Calculations on a shorted capacitor of monoclinic (P21/c) Hf0.5Zr0.5O2 (001) between Si-ended CoSi2(001) electrodes (8 cation planes thick, ordered alloy, clamped to the polar phase's lattice, twofold axis a along the polar phase's long axis, fluorite-type CoSi2 strained to fit the film, abrupt single-domain model) with HSE06 band edges on the r²SCAN+rVV10 line-up (remark: this method missed its lab check; the electrode is strained by up to 5.1%) yield an interfacial E$_C$ − E$_F$ (top and bottom average) of 1.15 eV and a Φ$_{Bp}$ (mean of top and bottom interfaces) of 4.31 eV.